DFT results

## wurtzite GaN [P63mc], Sc on Ga's site next to a vacancy of Ga, net spin 3 μB at charge 0 and 2 μB at charge -1
r2SCAN meta-GGA results
remark: the spin is unsure; such barriers missed their lab check, and real ones can be far lower
ΔE_b for e⁻ capture (Marcus), initial charge state 0: 0.79 eV
Marcus barrier height for hole trapping at the defect with charge -1: 0.13 eV